DFT results

[r2SCAN] F-for-O substitution in amorphous In-Zn oxide with 1 In to every 3 Zn, O site whose first shell was Zn (1.95, 2.00, 2.03 Å) and In (2.05 Å), electron chemical potential at the CBM, atomic chemical potentials set by ½F₂ and ½O₂ (remark: a learned potential made the glass; not checked against measurements; one site in one model): formation energy in charge state +1 = -0.99 eV
[B2GP-PLYP-D3(BJ)//ωB97X-D3(BJ)] gaseous GeCl3(NiPr2), name: trichloro(diisopropylamino)germane (remark: not checked against measurements): vertical IE = 8.61 eV, adiabatic IP = 8.09 eV, adiabatic electron affinity = 1.25 eV, vertical detachment energy (VDE) of the anion = 2.94 eV
[PBEsol ΔSCF on r2SCAN geometries] cubic BAs (space group F-43m), Sb on B's site, charge 0, atom: As with 3 B at 2.04 Å, 1 Sb at 2.66 Å and 3 As at 2.83 Å, 2.7 Å from the defect (remark: such values missed their lab check): As 3d BE shift vs. pristine crystal = -0.91 eV
[scalar-relativistic LDA] isolated Kr⁰–Pd⁰ atom pair, lowest electronic state found, relative to the separated-atom limit (remark: not checked against measurements): interaction energy at a separation of 0.7 Å = 804.4 eV, interaction energy at a separation of 0.8 Å = 495.0 eV, interaction energy at a separation of 0.9 Å = 302.5 eV, interaction energy at a separation of 1 Å = 184.8 eV, interaction energy at a separation of 1.1 Å = 114.4 eV, interaction energy at a separation of 1.2 Å = 71.85 eV
[PBEsol] Hf₀.₅Zr₀.₅O₂ (polar orthorhombic Pca2₁) doped with Sc on 6.25% of the cation sublattice and charge-balanced by vacancies on 1.56% of O sites, Hf₁₅Zr₁₅Sc₂O₆₃ SQS (one configuration), (001) film strained biaxially by -1%, collective polarization reversal, o-t-o path (remark: not checked against measurements): switching barrier Eb = 45.6 meV per formula unit, E_reversed − E_initial (dopants fixed in place) = 5.9 meV per formula unit, switched charge density along c divided by two (Ps) = 53.5 μC cm⁻²
[ωB97M-V//r2SCAN+rVV10] amorphous SiO₂ with an OH coverage of 4.1 nm⁻², etch step (*O)2SiF2 + HCl(g) → (*O)SiClF2 + *OH (HCl breaking the Si-O back bond; once the site has reacted with 1 HF), initial bond lengths at one Si site: Si–F 1.57 and 1.58 Å, Si–O 1.59 and 1.61 Å, cell area 1.45 nm² (remark: not checked against measurements; one patch of a glass that a learned potential made; one site of one small amorphous model; the surface is metastable, as it has a lower form): reactant adsorption energy before reaction (negative means binding) = -0.38 eV, energy of the product relative to the separated reactants = 0.01 eV, reaction energy relative to the separated reactants, at the most favorable site found = -0.08 eV
[r2SCAN+rVV10] Ge₂H₆ adsorbed on the hydroxylated α-Al₂O₃ (0001) surface (15.3 bridging OH nm⁻²), coverage 0.73 × 10¹⁴ cm⁻², molecular state (remark: not checked against measurements): energy of adsorption, negative when adsorption is favorable = -0.40 eV
[r2SCAN] low-density amorphous InGaZnO₄ (5.53 g/cm³), In atom (bonded to 4 O; to 5 O without the defect; 2.19 Å from the defect) at an O vacancy (charge 0; the missing O was bonded to 1 In, 1 Ga and 2 Zn; nearest metals Ga at 1.6 Å, Zn at 1.8 Å, In at 2.2 Å, Zn at 2.6 Å and Ga at 3.5 Å) (remark: not checked against measurements; a learned potential made the glass; with the core hole its sign may differ): In 1s BE shift (initial state only) vs. mean In BE of the defect-free film = 0.48 eV, In 1s binding energy shift without final-state effects, relative to the same atom in the absence of the defect = 0.42 eV
[rev-vdW-DF2//r2SCAN+rVV10] bare C54-TiSi₂(001) slab, MoF6 adsorbed, 1.57 nm² supercell (remark: not checked against measurements; a lower, reacted state exists; includes a rearrangement of the surface; the adsorbed molecule has a nearly broken bond; the slab has a lower form): molecular E_ads, negative for exothermic adsorption = -3.72 eV
[rev-vdW-DF2] ring-C6 adsorbed on Al/Ir-terminated IrAl(110), ring-C6: a ring of bare carbon atoms (remark: this method missed its lab check): E_f (vs. CH₄(g), H₂(g)) = 12.29 eV
[ωB97M-V/SMD//B3LYP-D4] the aqueous cleavage of the Nb-O bond of NbO(OH)2-ONbO(OH)2 (a cluster model of Nb2O5) by HF with H3O⁺, 3 further explicit waters, etchant at 1 mol/L, its parts already together, a path on which the metal first binds the new group (remark: this method missed its lab check; the metal has fewer neighbors than in many solids, so may react far more easily than its film; the metal may hold too few waters; ωB97M-V's barriers on metals are below measured ones; forms with a further bridge, which can be much lower, were left out): effective activation Gibbs energy at 25 °C (maximum rise above the lowest preceding minimum, reactants included) = 33.5 kJ/mol, decadic logarithm of the Eyring–Polanyi rate per bond in s⁻¹ at 25 °C with the pre-formed etchant complex at 1 mol dm⁻³ = 6.9
[PBE0-D3(BJ)//ωB97X-D3(BJ)] dissociative electron attachment to gas-phase La(NH₂)₃ forming NH₂⁻ and La(NH₂)₂ (remark: not checked against measurements): thermochemical threshold Eth(0 K) = 3.35 eV
[r2SCAN on r2SCAN+rVV10 geometries] adsorbate-free CoSi₂(111) cut to expose an intact Si-Co-Si sandwich layer, adsorbed atomic F, adsorption density 0.91 nm⁻²: surface work function in the presence of the adsorbate = 5.43 eV
[rev-vdW-DF2//r2SCAN+rVV10] adsorbed SiH₂I₂ on a fluorinated wz-ZnO (101̄0) surface carrying 11.9 F atoms per nm², coverage 0.75 × 10¹⁴ cm⁻², molecular state (remark: not checked against measurements; the surface is metastable, as it has a lower form; at best metastable, as a reacted form is lower in r2SCAN+rVV10): energy of adsorption, negative when adsorption is favorable = -0.51 eV
[binary-encounter-Bethe (BEB) theory on Hartree-Fock orbitals with an ωB97M-V threshold] gaseous SnF2, name: tin difluoride: σ_max (total electron-impact ionization) = 5.15 Å²
[r2SCAN on r2SCAN+rVV10 geometries] bare Ir(111) slab, Cl atom (in C2H6ClSi; bonded to Si, and to Ir of the surface) of reacted SiMe2Cl2 (split into C2H6ClSi (on Ir) and Cl (on Ir)), adsorption density 0.98 nm⁻² (remark: other products may be lower): net Bader charge of the chlorine atom in the ground state = -0.62 e, net Bader charge of the core-ionized chlorine atom, core-hole charge included = -0.06 e, increase in the adsorbate's Bader electron population with the core hole (an overestimate of the charge transfer) = 0.66
[r2SCAN+rVV10] a-SiCN:H with 39 at.% H (modeled as Si₃₆N₂₂C₂₈H₅₄), reaction Si-C + H2O → Si-OH + H-C of one molecule with one Si-C bond, at one 1.89 Å bond picked for a low product, with the attacked Si bonded to 1 H, 1 N and 2 C, and the leaving C to 1 H and 3 Si at angles of 90°, 110° and 146° to the bond, at the transition state (remark: the glass is a bond-switching model): partial charge of the attacked silicon from Bader analysis = 2.85 e, atoms-in-molecules (AIM) net charge of the leaving carbon = -1.92 e, net atomic charge of the molecule's O from Bader analysis = -1.33 e, q_Bader(transferred H) = 0.41 e
[ωB97M-V//ωB97X-D3(BJ)] gaseous MnO(OH)⁺, cation of: hydroxooxomanganese (remark: spin-contaminated): ground state multiplicity M = 4
[r2SCAN+rVV10 on rescaled rev-vdW-DF2 geometries] Cl substituting for one Ti atom at a depth of 0.2 Å in Si/Ti-terminated Ti₅Si₃(0001), Cl shifts off the site during geometry optimization (remark: the same calculation in rev-vdW-DF2 missed its lab check on pure metals; the slab may have a lower magnetic state; reference state: not fully relaxed): ΔE_seg (this site minus the equivalent site at 5.1 Å depth) = -2.68 eV
[PBEsol ΔSCF on r2SCAN+rVV10 geometries] hydroxylated monoclinic HfO₂(1̄11) surface (2.3 terminal OH/nm², 2.3 bridging OH/nm²), C atom (bonded to H and 2 C; one of 2 alike) of intact adsorbed pyrrole, adsorption density 0.76 nm⁻² (remark: not checked against measurements): core-level C 1s binding-energy shift (relative to C bonded to H and 2 C in gaseous pyrrole) = -0.58 eV
[PBEsol] (001) face of silicon (2×1 structure, rest of the surface covered with H), band of the bend of SiH bonded to Ge and two Si (2 modes per cell) at the reacting site after the step SiH4(g) → SiH3* + H* (at the two atoms of one dimer (bare Si and bare Ge)), cell area 2.4 nm² (remark: not checked against measurements; the product may have lower forms; rough, from few k-points): IIR per cell (in-plane, x + y) = 610 km/mol
[r2SCAN+rVV10] zinc-blende AsIn, potassium interstitial (Kᵢ): QTAIM charge of the K atom with the defect in the +1 charge state = 0.65 e
[r2SCAN+rVV10] pseudomorphic Ag film on Os(0001), 1 ML: surface work function = 4.83 eV, minimum interatomic distance between the first monolayer and substrate Os = 2.91 Å, Bader charge per atom in the first layer = -0.02 e, absolute Hirshfeld spin moment per atom of the top layer = 0.00 μB, Ed − EF of the surface layer = -4.51 eV
[transition-state theory on r2SCAN+rVV10] a-Si₃N₄ surface bearing 4.3 NH₂ groups and 4.3 NH groups per nm², reaction C5H7O2* + H* → Hacac at a full inhibitor layer of acetylacetone (enol) (bound by Hacac + NH2* → C5H7O2* + NH3; 3.4 per nm²), 1.16 nm² supercell (remark: this method missed its lab check on layers' densities and losses; a higher saddle may lie on the way; from a constrained structure, not a true saddle; its edge-sharing tetrahedra may be unusually reactive; one patch of a glass that a learned potential made; the loss may only thin the layer; the product isn't quite the equation's; the slab has a lower form; with estimated vibrations): log10 of the net turnover frequency in s⁻¹ at 150 °C, neglecting competing reactions = -37.4, log10 of the net turnover frequency in s⁻¹ at 250 °C, neglecting competing reactions = -27.7, log10 of the net turnover frequency in s⁻¹ at 350 °C, neglecting competing reactions = -21.1, log10 of the net turnover frequency in s⁻¹ at 450 °C, neglecting competing reactions = -16.3
[PBE0-D3(BJ)//ωB97X-D3(BJ)] gaseous PbH4, name: lead tetrahydride (remark: not checked against measurements; the ion is at best metastable): adiabatic electron affinity = 0.00 eV, vertical detachment energy (VDE) of the anion = 1.37 eV
[r2SCAN+rVV10] glassy Hf₂Si₂O₅N₂, reaction Si-O + HF → Si-F + H-O of one molecule with one Si-O bond, at one 1.59 Å bond picked as typical, with the attacked Si bonded to 2 O and 2 N, and the leaving O to 1 Si and 1 Hf at an angle of 171° to the bond, at the transition state (remark: a learned potential made the glass; other bonds change too; the attacked bond doesn't fully break): partial charge of the attacked silicon from Bader analysis = 3.18 e, atoms-in-molecules (AIM) net charge of the leaving oxygen = -1.46 e, net atomic charge of the molecule's F from Bader analysis = -0.85 e, q_Bader(transferred H) = 0.66 e
[r2SCAN+rVV10] LaF3(0001), ligand transfer F* + BCl3 → Cl* + BFCl2, which hands Cl to a top La atom (originally bonded to 9 F), 1.33 nm² cell: Cl-La distance of the newly formed bond in the product = 2.92 Å
[r2SCAN+rVV10 on r2SCAN geometries] Y interstitial in hydrogenated amorphous silicon carbonitride (a-SiCN:H, 39 at.% H), q = +3, EF = Eg/2 above the VBM, average of the lowest-energy sites of all cells (remark: not checked against measurements; the glass is a bond-switching model; the glass settled further in some cells): solution energy with bulk yttrium as the reference state = 2.48 eV, solution energy relative to a free Y atom = -1.86 eV
[transition-state theory with Eckart tunneling on PW6B95-D3(BJ)//ωB97X-D3(BJ)] gas-phase abstraction reaction of HfCl₄ with CH₃ to give HfCl₃ and CH₃Cl (remark: not checked against measurements; strong spin-orbit coupling is left out): log10 k at 100 °C (high-pressure limit, k in cm³ molecule⁻¹ s⁻¹) = -28.7, log10 k at 200 °C (high-pressure limit, k in cm³ molecule⁻¹ s⁻¹) = -24.7, log10 k at 300 °C (high-pressure limit, k in cm³ molecule⁻¹ s⁻¹) = -22.4, log10 k at 400 °C (high-pressure limit, k in cm³ molecule⁻¹ s⁻¹) = -20.8
[r2SCAN+rVV10] one Co atom on free-standing graphene with a divacancy whose 4 rim atoms each carry one H (remark: this method missed its lab check): adsorption energy at the most stable site, relative to the isolated atom (positive = bound) = 1.87 eV, ΔETS for atom permeation, referenced to the gas-phase atom = -0.61 eV, formation energy at the most stable site, referenced to bulk Co = 3.02 eV, energy change on moving one Co atom from the bulk to the transition state for crossing the sheet = 4.28 eV, energy change from an adatom on the pristine sheet to the most stable site = -1.05 eV, energy relative to an adatom on the pristine sheet at the transition state for passing through = 0.21 eV
[r2SCAN] amorphous In-Ga-Zn oxide (In:Ga:Zn = 1:1:2), O atom (of a hydroxyl; neighbours Zn at 2.08 Å (which has 5 O), Zn at 2.10 Å (4 O), In at 2.35 Å (3 O); H at 0.969 Å; 0.97 Å from the defect) at interstitial H (charge -1; as a hydroxyl; nearest metals Zn at 2.3 Å, Zn at 2.5 Å, Zn at 2.6 Å, In at 2.9 Å and Zn at 2.9 Å) (remark: such values missed their lab check; a learned potential made the glass; it may ionize in a larger cell; metals trap two of the electrons, and in HSE06 such forms are almost never as stable as charge +1; includes a lasting rearrangement of the glass): ¹⁷O quadrupole coupling C_Q (eQV_zz/h) = -6.74 MHz, quadrupolar asymmetry parameter ηQ = 0.44
[r2SCAN on r2SCAN+rVV10 geometries] bare W(110) slab, surface W atom (bonded to H and 10 W, and to C of the adsorbate; level with the adsorbate-free surface's top heavy atom; one of 3 alike) beside reacted Ti(NMe2)4 (split into C8H23N4Ti (on W) and H (on W)), adsorption density 0.88 nm⁻² (remark: other products may be lower): net Bader charge of the tungsten atom in the ground state = 0.08 e, net Bader charge of the core-ionized tungsten atom, core-hole charge included = -0.51 e, range (max − min) of W 4f7/2 shifts over like atoms in the initial-state approximation = 0.28 eV